1. Sb₂As₂Se₃Te₃ in Cm, #8: PBE+D3(BJ) computed largest gap near E_F 0.263 eV, computed energy gap between occupied and unoccupied states 0.263 eV
2. NbWMo2S8 in Pmm2: LAK (remark: doubtful: it includes the strain energy of another functional's geometry) enthalpy of mixing ΔH_mix from the Pmmn end members WMoS₄ and NbMoS₄ 8.581 meV per atom
3. HfZr2S2Se4 in P3m1, Bi substituting for Se (site 3 of 4), 1 in 16: PET-MAD-S 1.6+D3(BJ) (machine-learned potential) energy of substitution 2.96 eV
4. Ti₂CO₂ in I-4m2, #119, freestanding sheet, number of layers: 1: PBE+D3(BJ) effective mass of electrons 0.49 m_e
5. KNa₂CoF₆ in Fm-3m, #225: GGA-PBEsol average volume per atom 16.1 Å³ per atom
6. orthorhombic indium monosulfide: HSE computed bandgap energy 1.56 eV; vs lab value: band gap 2.07 eV (β, orthorhombic, indirect)
7. Cd₂Zn₂SnGeO₈ in Pmm2, #25: MACE-MPA-0+D3(BJ) (machine-learned potential) bulk elastic modulus 140 GPa
8. InAl₅N₆ in P3m1, #156, Mg_Al center (site 3 of 5), substituted fraction x = 1/20: SevenNet-0 (machine-learned potential) energy of substitution 2.30 eV
9. ZrNbC₂ in R-3m, #166: SevenNet-0 (machine-learned potential) average volume per atom 12.2 Å³ per atom
10. Ti₂SiGe in Pmmm, #47: GGA-PBEsol unit-cell edge length a 3.628 Å, cell parameter along the b axis 3.769 Å, lattice parameter c 4.346 Å
11. α-quartz silicon dioxide: r²SCAN computed bandgap energy 6.31 eV; vs lab value: band gap 9.0 eV (quartz, approximate)
12. Sn₂Si₂S₂Te₃Se₃, freestanding sheet: GGA-PBEsol (remark: doubtful) vacuum work function 5.21 eV
13. Co3NiSi2 in Pm: SCAN density of states within about 0.4 eV of the Fermi energy 0.483 states/eV per atom, spin polarisation of the electronic states near the Fermi level -18.06 %, largest on-site spin moment 1.138 Bohr magnetons
14. In3Ga3As5Sb in P3m1, neutral Ga vacancy (site 1 of 3), 36-atom cell, from the pure elements: r²SCAN defect formation energy 3.43 eV
15. SnGeSSe, sheet: GGA-PBEsol mixing energy relative to isostructural Sn₂SSe and Ge₂SSe sheets 1.218 meV per atom
16. WMo₃SSe₇ in Cm, #8, freestanding sheet, 2L: HSE06@PBE computed minimum direct band gap 1.936 eV